Computed values

According to r²SCAN, Np2FeKS4 in Cmcm, orthorhombic has a largest spin moment within a sphere of 3.59 μB. According to r2SCAN+U+rVV10, VInYCl6 in P-31c, trigonal has a largest spin moment within a sphere of 2.50 μB. According to r²SCAN, In2ZnTi2 in Cmmm, orthorhombic has a largest spin moment within a sphere of 0.77 μB. At the r²SCAN level, ZnCm2(SO4)2(TeO3)2 in P-1, triclinic shows a largest spin moment within a sphere of 6.43 μB. According to r²SCAN, V4PtS8 in P63/mmc, hexagonal has a largest spin moment within a sphere of 0.70 μB. At the r2SCAN+rVV10 level, KEuPSe4 in P21/m shows a largest spin moment within a sphere of 6.83 μB. According to r2SCAN+U, Bi2NiTiO6 in R3 has a largest spin moment within a sphere of 1.70 μB. At the r²SCAN level, CrRh2Pd in P4/mmm shows a largest spin moment within a sphere of 2.53 μB. At the r²SCAN level, PdHgTl2F6 in Fm-3m, cubic shows a largest spin moment within a sphere of 1.30 μB. According to r²SCAN, MnNa2Se3 in C2/m, monoclinic has a largest spin moment within a sphere of 3.31 μB. At the r²SCAN level, MnLaN2 in Pmmn, orthorhombic shows a largest spin moment within a sphere of 2.93 μB. According to r2SCAN+rVV10, Fe2CsS3 in Cmcm, orthorhombic has a largest spin moment within a sphere of 3.08 μB and a best other order less best altermagnet of -1.2 meV per magnetic atom.